DFT results

Ta at the Σ5 (210)[001] symmetric tilt grain boundary in fcc Ir, 1.21 solute atoms per nm² / DFT (r2SCAN) (remark: this method missed its lab check) / lowest segregation energy E$_{seg}$,min with respect to the most stable solute site in bulk Ir (negative if bound): -0.18 eV